Computed values

- pair of neutral Se and Kr atoms in vacuum, lowest state found, E(AB) − E(A) − E(B): scalar-relativistic CCSD(T) (remark: not checked against measurements) interaction energy ΔE_int at 1.2 Å 71.32 eV, interaction energy ΔE_int at 1.3 Å 47.83 eV, interaction energy ΔE_int at 1.4 Å 31.97 eV, interaction energy ΔE_int at 1.5 Å 21.31 eV, interaction energy ΔE_int at 1.6 Å 14.19 eV, interaction energy ΔE_int at 1.8 Å 6.348 eV